Computed values

1. rock salt Al0.75Sc0.25N with Mg on 4.17% of the cation sites and Si on 4.17% of the cation sites, stress-free, one quasi-random Al32Sc12Si2Mg2N48 cell: r2SCAN+rVV10 (remark: not checked against measurements) unit-cell dimension a 4.173 Å